## gaseous Mo(CO)5(py)⁺, doublet, cation of: pentacarbonyl(pyridine)molybdenum
ωB97X-D3(BJ) results
largest angle subtended at Mo by C and N: 180 degrees